Computed values

LiSr3SbO6 (R-3c) (element: Sb) was studied in r²SCAN, harmonic, where its square root of the one-axis MSD of antimony atoms at 298 K calculated with the r²SCAN functional equals 0.059 Å.